DFT results

We ran RPBE//r²SCAN+rVV10 on the reaction C2H5O* → C2H4O + H* at a full inhibitor layer of ethanol (bound by EtOH → C2H5O* + ½ H2; 5.9 per nm²) on clean molybdenum (110) surface (1.54 nm² cell) (remark: r2SCAN+rVV10 missed its lab check on layers' densities and losses) and found that its largest barrier from any local minimum along the path is 0.84 eV and its energy cost of desorbing the volatile by-product is -0.11 eV.